First-principles data

Task: estimate the DFT-PBE result for Hf3Ir (P63/mmc) (at 5 GPa).
Answer: calculated band gap 0.00 eV